compound & space group & case & theory & remark & result \\
\hline
bare amorphous InGaZnO4 & - & O atom (bonded to H and C; donating an H bond to O) of intact adsorbed acetic acid, coverage 0.86 per nm² & HSE06 ΔSCF on r2SCAN+rVV10 geometries & not checked against measurements; one small patch, and a learned potential made the glass; at best metastable, as a reacted form is lower & core-level O 1s binding-energy shift (relative to O bonded to H and C in gaseous AcOH) -1.46 eV \\
alpha-quartz SiO2 & P3221 & Zr on Si's site, charge 0, atom: O with 1 Si at 1.61 Å and 1 Zr at 1.94 Å, 1.9 Å from the defect & PBEsol ΔSCF on r2SCAN geometries & such values missed their lab check & core-level O 1s binding-energy shift (relative to the perfect crystal) -1.01 eV \\